DFT results

At the rSCAN level, Ni substituting for Ir in Mo3Ir (space group Pm-3n) (1 in 8) shows a N(E) within ~0.4 eV of E$_{F}$ of 1.026 states/eV per atom. At the PBE+D3(BJ) level, In$_{Sn}$ in WSnSe$_{4}$ (space group P$\bar{6}$m2, hexagonal) (1 in 4) shows a N(E) within ~0.4 eV of E$_{F}$ of 0.272 states/eV per atom. According to r2SCAN, RuNi (space group R$\bar{3}$m, rhombohedral) (under -0.8% of biaxial strain in the (0001) plane ({111} on the underlying cubic axes)) has a N(E) within ~0.4 eV of E$_{F}$ of 1.261 states/eV per atom. At the optB88-vdW level, I$_{Te}$ (site 4 of 5) in HfPt$_{2}$SeTe$_{5}$ (space group P3m1, trigonal) (1 in 20) (remark: doubtful) shows a N(E) within ~0.4 eV of E$_{F}$ of 0.353 states/eV per atom. At the LDA level, Ni$_{Co}$ in Co$_{2}$Pd (space group Immm, orthorhombic) (10% Ni) shows a N(E) within ~0.4 eV of E$_{F}$ of 1.121 states/eV per atom, a spin polarisation near the Fermi level of -60.30 %, a total spin magnetic moment of the cell of 17.48 Bohr magnetons and a maximum local spin moment of 1.702 Bohr magnetons. According to LDA, CuO (space group P6$_{3}$mc, hexagonal) has a N(E) within ~0.4 eV of E$_{F}$ of 1.002 states/eV per atom. At the PBE level, a neutral H interstitial in Cu (space group Fm-3m) (27-atom cell) shows a N(E) within ~0.4 eV of E$_{F}$ of 0.280 states/eV per atom. According to PW91, omega-phase Hf has a N(E) within ~0.4 eV of E$_{F}$ of 0.806 states/eV per atom. At the r2SCAN+D3(BJ) level, Ge substituting for As (site 2 of 3) in InAl5As6 (space group P-3m1) (1 in 18) shows a N(E) within ~0.4 eV of E$_{F}$ of 0.236 states/eV per atom. At the vdW-DF-cx level, Al$_{2}$AsN (space group P4/mmm, tetragonal) (remark: doubtful) shows a N(E) within ~0.4 eV of E$_{F}$ of 0.160 states/eV per atom. At the r2SCAN level, Nb substituting for Hf in HfTiSi4 (space group P-1) (1 in 6) shows a N(E) within ~0.4 eV of E$_{F}$ of 0.277 states/eV per atom. At the PBE level, TiTaAl$_{6}$ (space group Cmmm, orthorhombic) (under +1.5% of biaxial strain in the (001) plane ({110} on the underlying tetragonal axes)) shows a N(E) within ~0.4 eV of E$_{F}$ of 0.315 states/eV per atom.